DFT results

Compound & Space group & Method & Remark & Formation enthalpy [eV per atom] \\
\hline
TaHf2Mo3Al2 & C2, No. 5 & DFT (PBEsol) & - & -0.1 \\
SnCdS2 & C2, No. 5 & RPA@r2SCAN & doubtful: it includes the strain energy of another functional's geometry & -0.6 \\
Hf3N2 & R3m, No. 160 & PET-MAD-S 1.6 (machine-learned potential) & - & -1.5 \\
AgPdAl2 & Fm-3m & HSE06 hybrid DFT & doubtful: it includes the strain energy of another functional's geometry & -0.5 \\
Ti4C2SnP & P-6m2, No. 187 & r2SCAN-L & - & -1.0 \\
K2NbF4 & I4/mmm, No. 139 & r2SCAN-L & - & -2.4 \\
BeAg2SnTeSe3 & P1, No. 1 & MACE-MPA-0 (machine-learned potential) & - & -0.3 \\
YAu4Ag2 & I4/mmm, No. 139 & HSE06 hybrid DFT & - & -0.4 \\